First-principles data

CHGNet 0.3.0 (machine-learned potential) run on B5PAsSb3 (R3m), +0.75% biaxial strain in the (10-10) plane finished: atomic volume = 16 Å³ per atom
DFT (PBEsol) run on CdAlGaSe3Te (P1), -1.5% (100) biaxial strain finished: calculated minimum direct band gap = 1.579 eV
SevenNet-l3i5 (machine-learned potential) run on LaNi2In (R-3m) finished: Hill shear modulus = 27.51 GPa, isotropic Young's modulus in the Voigt–Reuss–Hill (VRH) scheme = 74.23 GPa, second-order elastic constant C11 = 134.0 GPa, second-order elastic constant C12 = 82.14 GPa, second-order elastic constant C13 = 48.81 GPa, second-order elastic constant C33 = 120.2 GPa
hybrid DFT (HSE06) run on Li2CdGeSe2Te2 (Fmm2), +1% biaxial strain in the (010) plane (remark: without LO-TO splitting) finished: maximum zone-center phonon frequency (no LO-TO splitting) = 343 cm^-1